At the r2SCAN+rVV10 level, Si substituting for Al (site 1 of 2) in In4Al2P3As3 (P3m1) (1 in 8) (remark: doubtful: the moment doesn't fit the electron count, so bands are partly filled on this k-mesh) shows a total magnetization of the cell of 0.556 μB and a highest spin moment of any atom of 0.117 μB.
According to DFT-PBEsol, Ca substituting for Ni in NiO (R-3m) (1 in 14) has a total magnetization of the cell of 2 μB and a highest spin moment of any atom of 1.324 μB.
According to DFT-r2SCAN, the point defect I_S (site 3 of 3) in orthorhombic Cu2S3Si (#43) (1 in 12) has a total magnetization of the cell of 1 μB and a highest spin moment of any atom of 0.161 μB.
According to DFT-PBEsol, the neutral point defect Sb_Te (4-fold site) in a sheet of Sb2Te5 (35-atom cell) (remark: doubtful) has a total magnetization of the cell of 0.956 μB.
According to r2SCAN+D3(BJ)-ATM, the point defect Na_Al in chalcopyrite AgAlS2 (1 in 8) has a total magnetization of the cell of 1.991 μB and a highest spin moment of any atom of 0.154 μB.
At the DFT-PBEsol level, the point defect Fe_Ni (next to 6 Al, 2 Cu and 6 Ni) in orthorhombic Al5CuNi6 (#71) (16.7% Fe) (remark: doubtful) shows a total magnetization of the cell of 0.345 μB and a highest spin moment of any atom of 0.346 μB.
At the DFT-r2SCAN level, the point defect Mn_Mg in hexagonal MgMoN2 (#194) (12.5% Mn) shows a total magnetization of the cell of 5 μB and a highest spin moment of any atom of 4.121 μB.
According to r2SCAN+D3(BJ)-ATM, the point defect As_S in tetragonal AgAl2LiS4 (#82) (1 in 16) has a total magnetization of the cell of 1 μB and a highest spin moment of any atom of 0.342 μB.
According to DFT (LDA), the point defect Re_Zn in ilmenite O3SnZn (1 in 8) has a total magnetization of the cell of 3 μB.
At the rVV10 level, the point defect Rh_Ga (site 1 of 2) in γ-GaSe (1 in 14) shows a total magnetization of the cell of 2 μB and a highest spin moment of any atom of 0.960 μB.
At the DFT-PBEsol level, the point defect Bi_Te (site 3 of 6) in rhombohedral Cd4SeTe6Zn3 (#160) (1 in 18) (remark: doubtful: the moment doesn't fit the electron count, so bands are partly filled on this k-mesh) shows a total magnetization of the cell of 0.556 μB and a highest spin moment of any atom of 0.097 μB.
At the HLE17 level, the point defect Cl_S in rhombohedral Na3O3SV (#161) (1 in 4) shows a total magnetization of the cell of 0.997 μB and a highest spin moment of any atom of 1.023 μB.
According to r2SCAN+D3(BJ), the point defect Se_Cl in teepleite (BClH4Na2O4) (1 in 4) has a total magnetization of the cell of 1 μB and a highest spin moment of any atom of 0.476 μB.
At the DFT-PBEsol level, the neutral point defect V_O (2-fold site) in tetragonal As2HfMnO8 (#119) (36-atom cell) (remark: not the ground state) shows a total magnetization of the cell of 15 μB and a highest spin moment of any atom of 4.310 μB.
At the DFT-PBEsol level, the neutral point defect V_F (2-fold site) in tetragonal CaF8LiU (#82) (33-atom cell) shows a total magnetization of the cell of 4 μB and a highest spin moment of any atom of 1.181 μB.
According to HISS, the neutral point defect V_Sn (next to 4 Si) in tetragonal GeSi2Sn3 (#119) (30-atom cell) (remark: doubtful) has a total magnetization of the cell of 2 μB.
At the MVS level, the point defect Sb_Se in a sheet of MoSSe (1 in 12) shows a total magnetization of the cell of 1 μB and a highest spin moment of any atom of 0.265 μB.
At the DFT-PBEsol level, the neutral point defect Ti_La in triclinic LaO5TiY (#1) (32-atom cell) shows a total magnetization of the cell of 1 μB and a highest spin moment of any atom of 0.227 μB.
According to DFT-PBEsol, the neutral point defect Si_Ru in cubic LiRuSiTa (#216) (32-atom cell) (remark: doubtful) has a total magnetization of the cell of 0.190 μB and a highest spin moment of any atom of 0.019 μB.
At the DFT-PBEsol level, the point defect Na_Sn in stannite CdCu2S4Sn (#121) (1 in 4) (remark: doubtful) shows a total magnetization of the cell of 0.929 μB.
At the r2SCAN+rVV10 level, the point defect Na_Mo in 2H-MoSe2 (1 in 8) (remark: doubtful: the moment doesn't fit the electron count, so bands are partly filled on this k-mesh) shows a total magnetization of the cell of 2.745 μB and a highest spin moment of any atom of 0.550 μB.
At the DFT-r2SCAN level, the point defect Rh_Ni in ilmenite NiO3Ti (#148) (1 in 8) (remark: not the ground state; doubtful) shows a total magnetization of the cell of 13 μB.
At the TM level, Hf substituting for Nb in Mg2ScNbO6 (R3) (1 in 4) shows a total magnetization of the cell of 1 μB and a highest spin moment of any atom of 0.141 μB.
According to AM05, the point defect Hf_Sr in α-O6SrTa2 (1 in 4) (remark: doubtful) has a total magnetization of the cell of 0.451 μB and a highest spin moment of any atom of 0.084 μB.
According to PBEsol+SOC, the point defect Co_Zn in spinel Ga2O4Zn (#227) (1 in 4) has a total magnetization of the cell of 2.998 μB, a highest spin moment of any atom of 2.523 μB and a max. abs. orbital moment on a single atom of 0.176 μB.
At the DFT-PBEsol level, the neutral point defect Sc_Cr in rhombohedral CrS3Sc (#148) (30-atom cell) shows a total magnetization of the cell of 15 μB and a highest spin moment of any atom of 2.659 μB.
At the r2SCAN+D3(BJ)-ATM level, titanium-site vanadium in a sheet of HfSSe3Ti (1 in 6) (remark: doubtful: the moment doesn't fit the electron count, so bands are partly filled on this k-mesh) shows a total magnetization of the cell of 1.42 μB and a highest spin moment of any atom of 1.493 μB.
According to TM, Nb substituting for Si in β-Y2Si2O7 (C2/m) (1 in 6) has a total magnetization of the cell of 1.001 μB and a highest spin moment of any atom of 0.655 μB.
According to vdW-DF2, In2Al5GeSb6 (P1) (close pair) (remark: doubtful) has a total magnetization of the cell of 0.223 μB and a highest spin moment of any atom of 0.041 μB.
According to r2SCAN+D3(BJ)-ATM, the point defect F_Cl in rhombohedral Cl6RbRu (#166) (1 in 24) has a total magnetization of the cell of 0.000 μB and a highest spin moment of any atom of 1.885 μB.
According to DFT-PBEsol, the point defect Rh_Mg in antifluorite GeMg2 (#225) (3.12% Rh) (remark: doubtful: the moment doesn't fit the electron count, so bands are partly filled on this k-mesh) has a total magnetization of the cell of 1.863 μB and a highest spin moment of any atom of 0.574 μB.
According to DFT-PBEsol, the point defect Mo_Ti (site 1 of 2) in orthorhombic BaO3Ti (#20) (1 in 6) (remark: doubtful: the cell isn't fully relaxed) has a total magnetization of the cell of 0.487 μB and a highest spin moment of any atom of 0.205 μB.